GeSbS [C2/m] by r2SCAN+rVV10 → ρλ product along the least favorable axis 206 ×10⁻¹⁶ Ω m²
Au5La4Ba [P4/mmm] by r2SCAN → ρλ product along the least favorable axis 24.0 ×10⁻¹⁶ Ω m²